Q: What does phonons alone in PBEsol, at 300 K give for La4As3S in Cmmm?
A: The mean free path of electrons at 300 K is 12.0 nm.

Q: What does phonons alone in r2SCAN, at 300 K give for Y2Ag3 in I4/mmm?
A: The mean free path of electrons at 300 K is 6.64 nm and the phonon-limited resistivity at 300 K in r2SCAN, with any correction for spin-orbit coupling is 25.06 μΩ cm.

Task: estimate the phonons alone in r2SCAN, at 300 K result for Nb7B4C4 in Immm.
Answer: mean free path of electrons at 300 K 9.7 nm and phonon-limited resistivity at 300 K 27.87 μΩ cm

Task: estimate the phonons alone in PBEsol, at 300 K result for TiMoTc2 in Fm-3m.
Answer: mean free path of electrons at 300 K 21.2 nm

Task: estimate the phonons alone in r2SCAN, at 300 K result for cubic perovskite BaNbO3 in Pm-3m.
Answer: mean free path of electrons at 300 K 16.0 nm and phonon-limited resistivity at 300 K 9.94 μΩ cm

Task: estimate the phonons alone in PBEsol, at 300 K result for SrPd2Ge2 in I4/mmm.
Answer: mean free path of electrons at 300 K 4.3 nm

Q: What does the Boltzmann equation for a metal (on r2SCAN's electron-phonon coupling, with PBEsol's spin-orbit correction) give for Ni2HfSb in P63/mmc?
A: The mean free path of electrons at 300 K is 4.3 nm, the phonon-limited resistivity at 300 K is 49.69 μΩ cm, the resistivity at 300 K of a square wire 8 nm wide in r2SCAN, with any correction for spin-orbit coupling is 53.0 μΩ cm, the Drude lifetime of the electrons at 300 K in r2SCAN, with any correction for spin-orbit coupling is 8.9 fs, the ratio of the highest to the lowest resistivity by direction in r2SCAN, with any correction for spin-orbit coupling is 3.54 and the phonon-limited resistivity at 300 K along the best direction in r2SCAN, with any correction for spin-orbit coupling is 37.80 μΩ cm.

Q: What does phonons alone in PBEsol, at 300 K give for YRhAl in Pnma?
A: The mean free path of electrons at 300 K is 4.4 nm.

Q: What does phonons alone in r2SCAN, at 300 K give for Zr3In2Al in P4/mmm?
A: The mean free path of electrons at 300 K is 7.6 nm and the phonon-limited resistivity at 300 K is 18.84 μΩ cm.

Q: What does phonons alone in PBEsol, at 300 K give for HfPd5 in Cmmm?
A: The mean free path of electrons at 300 K is 26.5 nm.

Task: estimate the phonons alone in r2SCAN, at 300 K result for YNiGe2 in Cmcm.
Answer: mean free path of electrons at 300 K 6.1 nm and phonon-limited resistivity at 300 K 26.03 μΩ cm

Q: What does the Boltzmann equation for a metal (on r2SCAN's electron-phonon coupling, with PBEsol's spin-orbit correction) give for Sc5GeTe5 in C2/m?
A: The mean free path of electrons at 300 K is 10.3 nm, the phonon-limited resistivity at 300 K is 37.28 μΩ cm, the resistivity at 300 K of a square wire 8 nm wide in r2SCAN, with any correction for spin-orbit coupling is 56.1 μΩ cm, the Drude lifetime of the electrons at 300 K in r2SCAN, with any correction for spin-orbit coupling is 20.8 fs, the ratio of the highest to the lowest resistivity by direction in r2SCAN, with any correction for spin-orbit coupling is 1.21 and the phonon-limited resistivity at 300 K along the best direction in r2SCAN, with any correction for spin-orbit coupling is 33.94 μΩ cm.